PET-MAD-S 1.6 (machine-learned potential) run on Ta2NbRu3 [P4/mmm], +1.5% shear strain between [100] and [001] finished: elastic strain energy = 0.477 meV per atom, tangential stress = 0.627 GPa
DFT-PBEsol run on Ca3Cd8 [Im-3m] finished: heat of formation = -0.25 eV per atom
AM05 run on K2MgH4 [I4/mmm], +3.6% biaxial strain in the (001) plane finished: elastic strain energy = 5.816 meV per atom, average in-plane normal stress (+ tensile, − compressive) = 1.621 GPa
rigid-ion Morse (force field) run on GeMg2O6Sn [Cm] finished: mean atomic volume = 11.9 Å³/atom
DFT-HSE06 run on GaAlAsSb [P3m1], +2% biaxial strain in the (0001) plane finished: computed energy band gap = 0.87 eV
DFT-PBEsol run on Si6TaTiV [P2], uniaxially strained by +2% along [010] finished: DOS within ~0.2 eV of E_F = 0.312 states/eV per atom, elastic strain energy = 7.006 meV per atom, tension-positive uniaxial stress = 8.351 GPa
DFT-PBE run on Ta3W [Cmmm] finished: mean atomic volume = 17.7 Å³/atom
MACE-MPA-0 (machine-learned potential) run on Al2CuNi2 [P3m1] finished: heat of formation = -0.37 eV per atom
vdW-DF-cx run on Mo3ReS4Se4 [Pm] finished: DOS within ~0.4 eV of E_F = 0.271 states/eV per atom
MACE-MPA-0 (machine-learned potential) run on ordered Ga0.5Al0.5As [F-43m] finished: mean atomic volume = 23.5 Å³/atom
DFT-r2SCAN run on PtSTe, sheet finished: DOS within ~0.2 eV of E_F = 0.914 states/eV per atom
DFT-PBEsol run on Ni4PdCuSn2 [R-3m] finished: mass density = 10.10 g/cc, ⟨d_NN⟩ = 2.520 Å, a-axis lattice constant = 4.207 Å, c lattice constant = 20.67 Å, average Pd-site bond length (14 nearest neighbors) = 2.768 Å
DFT-r2SCAN run on N5Sc3Y2 [I4/mmm] finished: computed minimum vertical band gap = 0.485 eV
DFT-r2SCAN run on Na4O9P2Ti [Cmme], uniaxially strained by -1% along [001] finished: computed minimum vertical band gap = 3.284 eV
DFT-HSE06 run on Na3GaF6 [Fm-3m], on the lattice of Na3InF6 finished: computed minimum vertical band gap = 7.263 eV
DFT-PBE run on Li2NbO6Ta [Pmm2] finished: mean atomic volume = 12.7 Å³/atom
DFT-PBEsol run on CrF3 [R-3c] finished: mean atomic volume = 11.7 Å³/atom
PBE0 run on ordered GaP0.5As0.5 [P3m1] finished: computed minimum vertical band gap = 2.362 eV; vs expt.: GaP0.5As0.5 (alloy, F-43m): smallest direct gap = 2.04 eV (polycrystal, 1e+17 carriers per cm³, 300 K, electroreflectance)
DFT-PBE run on As3BiFe4Li4 [P4mm] (remark: doubtful: it includes the strain energy of another functional's geometry) finished: heat of formation = -0.30 eV per atom
DFT-PBEsol run on ordered InSe0.25S0.75 [Pm] finished: hole effective mass m_h* harmonically averaged over directions = 0.307 mₑ, Hill-averaged shear modulus G_H = 20.34 GPa, Young's modulus E in the Hill approximation = 50.65 GPa, Poisson's ratio (Voigt–Reuss–Hill average) = 0.245, v_L (polycrystal) = 3.294 km/s
DFT-PBEsol run on ordered VSn0.5Ge0.5 [Pmmm], pressurized to 8 GPa finished: maximum first-shell V–neighbour separation r_max = 2.979 Å, dilatation ΔV/V = -5.005 %
DFT-PBE run on La2Cl3Br3 [Pm] finished: computed minimum vertical band gap = 3.474 eV
PBE+D3(BJ) run on Cd3Ga2O8Sn [Cm] (remark: doubtful: it includes the strain energy of another functional's geometry) finished: heat of formation = -1.44 eV per atom
rVV10 run on SnTiS2Se2 [P3m1], -0.5% biaxial strain in the (0001) plane finished: frequency of the lowest Γ-point optical mode (negative values denote imaginary frequencies) = 25.23 cm^-1